First-principles data

compound & symmetry & method & net moment [μB per atom] \\
\hline
AcScO$_3$ & No. 167 & r2SCANh & 0.00 \\